## NbC (columbium carbide) in Fm-3m, vacancy-mediated migration of Hf, substituting for Nb, as a complex with a vacant Nb site
RPBE on r2SCAN geometries results
remark: not checked against measurements; the ideal crystal is unstable in this method
solute–vacancy binding energy (positive = attractive): -0.03 eV

## TiSi2 (titanium disilicide) in Cmcm, vacancy-mediated migration of Zn, on the Si site, paired with a V_Si, axes a < c < b
PBEsol on r2SCAN geometries results
remark: not checked against measurements
solute–vacancy binding energy (positive = attractive): -0.14 eV

## CoSi2 (cobalt disilicide) in Fm-3m, vacancy-mediated migration of Ir, substituting for Co, as a complex with a vacant Co site
optB86b-vdW on r2SCAN geometries results
remark: not checked against measurements
solute–vacancy binding energy (positive = attractive): 0.01 eV

## PtAl2 (platinum dialuminide) in Fm-3m, vacancy-mediated migration of Ag, substituting for Al, as a complex with a vacant Al site
optB86b-vdW on r2SCAN geometries results
remark: not checked against measurements
solute–vacancy binding energy (positive = attractive): 0.02 eV

## NiSi2 in Fm-3m, Ag migration by the vacancy mechanism, starting from Ag on Ni's site and a vacancy of Ni, whose lowest pair has Ag moved to Si's site
r2SCAN results
remark: not checked against measurements; the host rearranges differently round the pair and the lone vacancy
solute–vacancy binding energy (positive = attractive): 1.09 eV

## RhAl (rhodium aluminide) in Pm-3m, vacancy-mediated migration of Re, substituting for Rh, as a complex with a vacant Rh site
PBEsol on r2SCAN geometries results
remark: not checked against measurements
solute–vacancy binding energy (positive = attractive): -0.07 eV

## Nb2N (niobium subnitride) in P-31m, vacancy-mediated migration of Cd, substituting for Nb, as a complex with a vacant Nb site
RPBE on r2SCAN geometries results
remark: not checked against measurements
solute–vacancy binding energy (positive = attractive): 0.36 eV

## Ru2Al3 in I4/mmm, In migration by the vacancy mechanism, on Al's site, paired with a vacancy of Al
r2SCAN results
remark: not checked against measurements
solute–vacancy binding energy (positive = attractive): 0.26 eV

## ScAl in Pm-3m, vacancy-mediated migration of Fe, substituting for Sc, as a complex with a vacant Sc site
PBEsol on r2SCAN geometries results
remark: not checked against measurements; may not be converged with the cell's size
solute–vacancy binding energy (positive = attractive): 0.19 eV

## Al3Sc (scandium trialuminide) in Pm-3m, vacancy-mediated migration of Hf, initial configuration Hf on Al site plus V(Al), ground-state pair has Hf shifted to the Sc site
PBEsol on r2SCAN geometries results
remark: not checked against measurements; the host rearranges differently round the pair and the lone vacancy
solute–vacancy binding energy (positive = attractive): 0.30 eV

## IrAl in Pm-3m, vacancy-mediated migration of Cd, substituting for Ir, as a complex with a vacant Ir site
r2SCAN results
remark: not checked against measurements; the ideal crystal is unstable in this method
solute–vacancy binding energy (positive = attractive): 0.10 eV

## TiB2 (titanium diboride) in P6/mmm, vacancy-mediated migration of Zn, substituting for Ti, as a complex with a vacant Ti site
r2SCAN results
remark: not checked against measurements; may not be converged with the cell's size
solute–vacancy binding energy (positive = attractive): -0.09 eV